Computed values

reaction Ru(dmpd)* + O* → Ru(CH3C(CH)CHC(CH2)CH3)* + OH* on Ru(0001), dmpd: 2,4-dimethylpentadienyl
functional: RPBE//rev-vdW-DF2
remark: this method puts whole depositions too far uphill
reaction energy for separately adsorbed reactants and products: 0.48 eV